First-principles data

Within r²SCAN+D3(BJ), ScSb$_5$Te$_9$ (P3m1, trigonal) is found to have an energy of formation of -0.3 eV per atom.

Within r²SCAN, ZnMgAsO$_4$F (C2/c, monoclinic) is found to have an energy of formation of -2.1 eV per atom.